Computed values

orthorhombic germanium dioxide (Ima2, orthorhombic) was studied in DFT-r2SCAN, where its lattice constant c equals 5.085 angstrom and its D_calc equals 3.014 g/cm3. Experiment gives GeO2 (phase not stated) a density of 4.28 g/cm³.
Within DFT-HSE06, magnesium metagermanate ilmenite (ε_biax = +1.5% in the (10-10) plane) is found to have a lattice constant c of 13.96 angstrom, a D_calc of 4.874 g/cm3, an average nearest-neighbor distance ⟨d_NN⟩ of 1.899 angstrom, a smallest first-neighbour distance of magnesium of 2.025 angstrom, a longest Mg bond length in the first coordination shell of 2.230 angstrom and an out-of-plane strain ε_⊥ for the (10-10) orientation of -0.880 %. Measurements on unstrained MgGeO3 (ilmenite, R-3) find a = 4.936, c = 13.76 Å and a density of 4.97 g/cm³.
Within DFT-PBEsol, monoclinic Sn2GeC5 (Pm, monoclinic) (remark: doubtful) is found to have a lattice constant c of 7.138 angstrom.
Within DFT-r2SCAN, tetragonal PtPd3Mn4 (I4/mmm, tetragonal) (under uniaxial strain of -3.6% in the [100] direction) is found to have a lattice constant c of 14.50 angstrom, a D_calc of 10.38 g/cm3, an average nearest-neighbor distance ⟨d_NN⟩ of 2.675 angstrom, a smallest first-neighbour distance of manganese of 2.674 angstrom, a longest Mn bond length in the first coordination shell of 2.846 angstrom and an average strain perpendicular to the loading direction of 1.267 %.
tetragonal ordered Ge0.25Si0.75 (I-42d, tetragonal) (under uniaxial strain of +3% in the [100] direction) was studied in DFT-HSE06, where its lattice constant c equals 10.90 angstrom, its D_calc equals 3.097 g/cm3, its average nearest-neighbor distance ⟨d_NN⟩ equals 2.380 angstrom, its smallest first-neighbour distance of germanium equals 2.415 angstrom, its longest Ge bond length in the first coordination shell equals 2.415 angstrom and its average strain perpendicular to the loading direction equals -0.751 %.
Within DFT-r2SCAN, tetragonal ordered AlAs0.25Sb0.75 (P-4m2, tetragonal) (under uniaxial strain of -1% in the [100] direction) is found to have a lattice constant c of 12.15 angstrom, a D_calc of 4.117 g/cm3, an average nearest-neighbor distance ⟨d_NN⟩ of 2.601 angstrom, a smallest first-neighbour distance of antimony of 2.648 angstrom, a longest Sb bond length in the first coordination shell of 2.657 angstrom and an average strain perpendicular to the loading direction of 0.244 %.
Within DFT-r2SCAN, hexagonal SrMgAl4 (P6/mmm, hexagonal) (under uniaxial strain of -1% in the [11-20] direction) is found to have a lattice constant c of 7.307 angstrom and a longest Sr bond length in the first coordination shell of 3.653 angstrom.
Within r²SCAN+D3(BJ), beta-GaS (P63/mmc) (+2% uniaxial strain along [11-20]) is found to have a lattice constant c of 15.43 angstrom, a D_calc of 3.893 g/cm3, an average nearest-neighbor distance ⟨d_NN⟩ of 2.324 angstrom, a smallest first-neighbour distance of sulfur of 2.324 angstrom, a longest S bond length in the first coordination shell of 2.339 angstrom and an average strain perpendicular to the loading direction of -0.510 %. Measurements on unstrained GaS (hexagonal (lamellar), P63/mmc) find a density of 3.86 g/cm³. Measurements on unstrained GaS (hexagonal, layered, P63/mmc) find a = 3.59, c = 15.49 Å.
Within DFT-HSE06, beta-cristobalite silica (I-42d, tetragonal) (under uniaxial strain of +1% in the [100] direction) is found to have a lattice constant c of 7.312 angstrom, a D_calc of 2.121 g/cm3, an average nearest-neighbor distance ⟨d_NN⟩ of 1.609 angstrom, a smallest first-neighbour distance of oxygen of 1.608 angstrom and a longest O bond length in the first coordination shell of 1.610 angstrom. As measured, unstrained SiO2 (amorphous, fused quartz glass) has a density of 2.2 g/cm³ (293 K). As measured, unstrained SiO2 (β-cristobalite, I-42d) has a = 5.07, c = 7.17 Å.
Within DFT-HSE06, stannite Cu2CdSiTe4 (I-42m, tetragonal) (under uniaxial strain of -3% in the [100] direction) is found to have a lattice constant c of 12.04 angstrom, a D_calc of 5.757 g/cm3, an average nearest-neighbor distance ⟨d_NN⟩ of 2.586 angstrom, a smallest first-neighbour distance of copper of 2.589 angstrom, a longest Cu bond length in the first coordination shell of 2.592 angstrom and an average strain perpendicular to the loading direction of 1.146 %. Experimentally, unstrained Cu2CdSiTe4 (stannite, I-42m) has a density of 5.86 g/cm³ (300 K, X-ray). Experimentally, unstrained Cu2CdSiTe4 (tetragonal, I-42m) has a = 6.12, c = 11.79 Å.
Within DFT-r2SCAN, chalcopyrite beryllium silicon nitride (I-42d, tetragonal) (ε_biax = +1.5% in the (100) plane) is found to have a lattice constant c of 8.241 angstrom, a D_calc of 3.185 g/cm3, an average nearest-neighbor distance ⟨d_NN⟩ of 1.758 angstrom, a smallest first-neighbour distance of silicon of 1.749 angstrom, a longest Si bond length in the first coordination shell of 1.750 angstrom and an out-of-plane strain ε_⊥ for the (100) orientation of -1.221 %. In the lab, unstrained BeSiN2 (wurtzite, P63mc) shows a density of 3.24 g/cm³ (calculated from lattice parameters, X-ray).
Within DFT-PBEsol, rhombohedral Sb3AlPAs3 (R3m, rhombohedral) (remark: doubtful) is found to have a lattice constant c of 52.91 angstrom.